Simulation summary

Task: estimate the ωB97M-V without VV10//ωB97X-D3(BJ) result for gaseous SnCl2 (name: tin dichloride).
Answer: permanent dipole moment 3.19 D

Task: estimate the PBE0-D3(BJ) result for gaseous SeEt2.
Answer: dipole moment μ 1.65 D, highest occupied molecular orbital (HOMO) energy -5.96 eV, theoretical ΔE$_{HOMO}$-LUMO 5.75 eV, ZPE 346.8 kJ/mol, S⦵(298 K) 358 J/(mol K) and harmonic wavenumber of the most intense infrared absorption 3043 cm^-1

Q: What does scalar-relativistic r2SCAN give for the potassium–xenon neutral-atom pair in isolation (lowest-lying state found, taken as positive with the positive pole at Xe)?
A: The μ at 1.2 Å separation is 0.10 D, the μ at 1.3 Å separation is 0.25 D, the μ at 1.4 Å separation is -0.52 D, the μ at 1.5 Å separation is -1.78 D, the μ at 1.6 Å separation is -2.23 D and the μ at 1.8 Å separation is -1.33 D.

Q: What does scalar-relativistic r2SCAN give for an isolated pair of neutral Y and Pd atoms (lowest electronic state found, positive if the Pd end is positive)?
A: The μ at 0.7 Å separation is -5.07 D, the μ at 0.8 Å separation is -4.09 D, the μ at 0.9 Å separation is -4.33 D, the μ at 1 Å separation is -4.74 D, the μ at 1.1 Å separation is -5.03 D and the μ at 1.2 Å separation is -5.10 D.

Q: What does scalar-relativistic r2SCAN give for the palladium–iridium neutral-atom pair in isolation (lowest-lying state found, taken as positive with the positive pole at Ir)?
A: The μ at 0.9 Å separation is -0.11 D, the μ at 1 Å separation is -0.14 D, the μ at 1.1 Å separation is 0.15 D, the μ at 1.2 Å separation is 1.17 D, the μ at 1.3 Å separation is 1.62 D and the μ at 1.4 Å separation is 0.54 D.

Q: What does scalar-relativistic r2SCAN give for the silicon–tin neutral-atom pair in isolation (lowest-lying state found, taken as positive with the positive pole at Sn)?
A: The μ at 0.7 Å separation is -1.19 D, the μ at 0.8 Å separation is -0.14 D, the μ at 0.9 Å separation is 0.02 D, the μ at 1 Å separation is 0.04 D, the μ at 1.1 Å separation is 0.07 D and the μ at 1.2 Å separation is 0.14 D.

Task: estimate the PBE0-D3(BJ) result for gaseous B(NMe2)2(OH).
Answer: dipole moment μ 1.51 D, highest occupied molecular orbital (HOMO) energy -5.93 eV, theoretical ΔE$_{HOMO}$-LUMO 5.66 eV, ZPE 487.8 kJ/mol, S⦵(298 K) 413 J/(mol K) and harmonic wavenumber of the most intense infrared absorption 1576 cm^-1

Q: What does PBE0-D3(BJ) give for gaseous SiF3(NH2)?
A: The dipole moment μ is 2.81 D, the highest occupied molecular orbital (HOMO) energy is -8.71 eV, the theoretical ΔE$_{HOMO}$-LUMO is 8.16 eV, the ZPE is 92.9 kJ/mol, the S⦵(298 K) is 325 J/(mol K) and the harmonic wavenumber of the most intense infrared absorption is 1010 cm^-1.

Q: What does ωB97X-D3(BJ) give for gaseous Nb(CH3)2Cl3?
A: The total dipole moment is 1.33 D.

Task: estimate the PBE0-D3(BJ) result for gaseous [Zn(vinyl)Cl]2.
Answer: dipole moment μ 0.00 D, highest occupied molecular orbital (HOMO) energy -7.78 eV, theoretical ΔE$_{HOMO}$-LUMO 6.95 eV, ZPE 226.9 kJ/mol, S⦵(298 K) 475 J/(mol K) and harmonic wavenumber of the most intense infrared absorption 308 cm^-1

Q: What does scalar-relativistic r2SCAN give for the phosphorus–chlorine neutral-atom pair in isolation (lowest-lying state found, taken as positive with the positive pole at Cl)?
A: The μ at 1 Å separation is 2.41 D, the μ at 1.1 Å separation is 2.39 D, the μ at 1.2 Å separation is 2.34 D, the μ at 1.3 Å separation is 2.23 D, the μ at 1.4 Å separation is 2.05 D and the μ at 1.5 Å separation is 1.79 D.

Task: estimate the scalar-relativistic r2SCAN result for the sodium–strontium neutral-atom pair in isolation (lowest-lying state found, taken as positive with the positive pole at Sr).
Answer: μ at 1.8 Å separation 1.70 D, μ at 2 Å separation 1.17 D, μ at 2.2 Å separation 0.80 D, μ at 2.4 Å separation 0.56 D, μ at 2.6 Å separation 0.13 D and μ at 2.8 Å separation -0.10 D

Q: What does ωB97M-V without VV10//ωB97X-D3(BJ) give for gaseous HfCl3(NH3) (name: amminetrichlorohafnium)?
A: The permanent dipole moment is 5.69 D.

Q: What does ωB97M-V without VV10//ωB97X-D3(BJ) give for gaseous CuO2 (name: copper dioxide) (remark: a ground state's spin is unsure)?
A: The permanent dipole moment is 0.01 D.

Task: estimate the PBE0-D3(BJ) result for gaseous SbCl3(NH2Me).
Answer: dipole moment μ 6.48 D, highest occupied molecular orbital (HOMO) energy -7.63 eV, theoretical ΔE$_{HOMO}$-LUMO 6.03 eV, ZPE 184.5 kJ/mol, S⦵(298 K) 436 J/(mol K) and harmonic wavenumber of the most intense infrared absorption 954 cm^-1

Q: What does ωB97X-D3(BJ) give for gaseous Ta((CH3)3CNH)(N(CH3)2)3I?
A: The total dipole moment is 5.44 D.